Simulation summary

According to Stillinger-Weber (force field), CdHg₃SeSTe₂ [Cm, no. 8] has a transverse elastic wave velocity in the polycrystal of 1.570 km/s and a Debye temperature ΘD from the average sound velocity of 168.8 K.